First-principles data

a-In–Ga–Zn–O with cation ratio In:Ga:Zn = 5:1:6, O atom (neighbours Zn at 1.86 Å (which has 3 O), In at 2.07 Å (4 O), In at 2.11 Å (5 O); 2.5 Å from the defect) at an O vacancy holding one H (charge +1; as H on metal; the missing O was bonded to 3 In and 1 Ga; nearest metals Ga at 1.7 Å, In at 2.4 Å, In at 2.4 Å, In at 2.8 Å and Zn at 3.5 Å) by r2SCAN ΔSCF (remark: not checked against measurements; a learned potential made the glass; without the cell's charged background, about 0.2 eV higher per unit of positive charge) => core-level O 1s binding-energy shift (relative to its element's mean in the defect-free film) 0.11 eV
Ti at the Σ5 (310)[001] symmetric tilt boundary in body-centred cubic W, 1.26 solute atoms per nm² by r²SCAN (remark: this method missed its lab check; the solute's site lies off the boundary plane) => segregation energy from its most stable site in bulk W (negative if bound) (most stable site) 0.09 eV
amorphous ternary oxide containing indium and gallium in a mole ratio of 1 to 1, In atom (bonded to 5 O; 3.79 Å from the defect) at an O vacancy holding one H (charge +1; as H on metal; the missing O was bonded to 1 In and 2 Ga; nearest metals Ga at 1.9 Å, Ga at 1.9 Å, In at 2.4 Å, In at 3.4 Å and Ga at 3.5 Å) by r²SCAN (remark: not checked against measurements; a learned potential made the glass; without the cell's charged background, about 0.2 eV higher per unit of positive charge; with the core hole its sign may differ) => initial-state In 1s binding-energy shift (relative to its element's mean in the defect-free film) 0.15 eV, initial-state In 1s binding-energy shift (relative to the same atom without the defect) 0.10 eV
monoclinic HfO2, nitrogen–zirconium complex (N_i–Zr_Hf), charge +2, spin 1/2, about C1 symmetry, nucleus: Zr with 7 O at 2.07 to 2.29 Å and 1 N at 2.40 Å, part of the defect, 2.4 Å from the atom with the most spin by DD-PBE0 on HSE06 geometries => quadrupole coupling eQVzz/h of ⁹¹Zr -18.1 MHz, net spin on the atom (in its Voronoi cell) -0.008 electrons
glassy Na2Si2O5, one Ar atom, at one cell's bottleneck, in a ring of 2 Na, 4 Si and 6 O atoms, centred 2.13 Å from the nearest atom of the undisturbed glass, closest contact Ar to Na 2.53 Å, at the transition state by r2SCAN+rVV10 (remark: a learned potential made the glass; bonds of the glass change) => Bader charge of Ar -0.03 e, largest displacement of an atom of the glass 0.60 Å, strain energy of the glass 0.75 eV
a-In–Ga–Zn–O with cation ratio In:Ga:Zn = 3:2:1, Zn atom (bonded to 5 O at 1.89 to 2.48 Å), defect-free, quenched sample 8 by LAK on r2SCAN geometries (remark: such values missed their lab check; a learned potential made the glass) => quadrupole coupling C_Q of ⁶⁷Zn -33.6 MHz
short-circuited TiN(111)/Pca2_1-HfO2(001)/TiN(111) heterostructure with each electrode terminated by its Ti plane, 8 cation planes thick, rock-salt TiN strained to fit the film, abrupt single-domain model, polarization counted from cubic fluorite, with 1 O added for each outermost cation at its top interface, polarized toward the top interface by TASK on r2SCAN+rVV10 geometries (remark: not checked against measurements) => shift of the top interface's electron barrier from the stoichiometric interface's -0.52 eV
an O vacancy with 2 N in place of 2 O beside it near the interface of amorphous SiO2 on amorphous InGaZnO4 (model 2), 1.3 Å into the amorphous InGaZnO4 from interface 2 by HSE (remark: one site in one model; the defect moves or rebonds away from this site; a broken-symmetry spin state) => net spin moment (charge state +4) 0.00 μB, largest Hirshfeld spin of one atom, on N (charge state +4) 0.54 μB
α-cristobalite SiO2(101) with 4.9 single silanols per nm², C atom (in C8H20HfN2; bonded to 2 H, N and C; C-N 1.47 Å, C-C 1.53 Å; one of 3 alike) of the adsorbed product of the step O-Hf(NEt2)3* + H → O-Hf(NEt2)2* + HNEt2 (earlier: Hf(NEt2)4 binds at O-H and loses NEt2 as HNEt2), coverage 0.61 per nm² by r2SCAN ΔSCF on r2SCAN+rVV10 geometries (remark: not checked against measurements; the product may have lower forms) => core-level C 1s binding-energy shift (relative to C bonded to 2 H, N and C in gaseous Hf(NEt2)4, a mean over 8 such atoms) -0.18 eV, initial-state part of the C 1s shift (relative to C bonded to 2 H, N and C in gaseous Hf(NEt2)4, a mean over 8 such atoms) 0.31 eV, final-state (screening) part of the C 1s shift (relative to C bonded to 2 H, N and C in gaseous Hf(NEt2)4, a mean over 8 such atoms) -0.49 eV
crystalline BP (F-43m) containing 6.25 Ge_B impurities per hundred B sites (2.7×10²¹ cm⁻³), periodic array of neutral dopants, at the undoped r2SCAN lattice, no spin-orbit coupling by LAK on r2SCAN geometries (remark: not checked against measurements; the Fermi level is uncertain) => Fermi level above the conduction band edge 0.478 eV
Al (Fm-3m), substitutional-interstitial Mo-N pair (Mo on the Al site), 108-site supercell, 4.29 Å apart, sharing 1 host neighbour, N beside 4 Al by RPBE on rescaled r2SCAN geometries (remark: not checked against measurements; the interaction reaches far, so further shells and periodic images may matter; may not be converged with the k-mesh) => binding energy (positive if they attract) 0.097 eV
W monomer at an A step (square microfacet) on Pd(111) by transition-state theory on r2SCAN+rVV10 with PBEsol's prefactor (remark: this method missed its lab check on barriers; the adatom is metastable, as it's lower once it enters or rearranges the surface; the slab's magnetism may be an artefact) => rate per path of hopping along the step's foot (25 °C) 3.2e-05 s⁻¹, rate per path of hopping along the step's foot (100 °C) 0.084 s⁻¹, rate per path of hopping along the step's foot (250 °C) 670 s⁻¹, rate per path of hopping along the step's foot (400 °C) 98000 s⁻¹
SiC(CH3)(NCH3)2* on Ni(111) by rev-vdW-DF2 (remark: this method missed its lab check; some starts fell apart, so it may be short-lived) => formation energy (against CH4(g), NH3(g), SiH4(g) and H2(g)) 3.90 eV
the gas-phase protolysis MoOF4 + H2O2 → MoO(OOH)F3 + HF by PW6B95-D3(BJ)//ωB97X-D3(BJ) (remark: the same calculation in ωB97M-V missed its lab check on activation energies) => activation enthalpy at 298 K (from separated reactants, singlet path) 34.3 kJ/mol
hydroxylated β-Ga2O3(010), with 5.8 terminal OH and 5.8 bridging OH per nm², band of the Ga-O stretch of OH bonded to Ga (mixed with the antisymmetric Ga-O stretch of OH bonded to two Ga; the 3rd highest in wavenumber of 3 such; 2 modes per cell), 1.4 nm² cell by r2SCAN+rVV10 => mean length of the stretching bonds 1.900 Å
RhO(CH2CHCH2)(ads) → Rh(CH2CHCH2)(ads) + O(ads) on the Rh(100) surface by r2SCAN+rVV10//rev-vdW-DF2 (remark: the same calculation in rev-vdW-DF2 missed its lab check) => activation barrier from the adsorbed reactant 0.23 eV